Calculated properties

crystal; space group; case; method; remark; mean density of states in a window of roughly ±0.4 eV centred on EF [states/eV per atom]
Mg₄Au₃Ga; P4/mmm; tin-for-gallium substitution, 1 in 4; r2SCAN+SOC; doubtful; 0.262